NiRhO4 (nickel rhodium oxide) in I4_1md by HSE06 -> sizes of the largest moments within atomic spheres (Ni) 1.08 μB, sizes of the largest moments within atomic spheres (O) 0.17 μB
Ba4CoTi2O10 (barium cobalt titanium oxide) in Cmce by HSE06 -> sizes of the largest moments within atomic spheres (Co) 1.02 μB